DFT results

bare Ru(0001), surface Ru atom (bonded to 9 Ru, and to Ti of the adsorbate; level with the adsorbate-free surface's top heavy atom; one of 2 alike) beside the adsorbed product of the step TiCl2* → TiCl* + Cl* (earlier: TiCl4 dissociates at its bond to Cl, then the fragment gives Cl to the face), coverage 0.99 per nm²; PBEsol ΔSCF on r²SCAN+rVV10 geometries (remark: its lab check passed, but had no case like this; the product may have lower forms); Ru 3d5/2 XPS peak position on a Fermi-referenced binding-energy scale calibrated with one measured line: 279.56 eV; Ru 3d5/2 BE shift from the substrate signal: -0.44 eV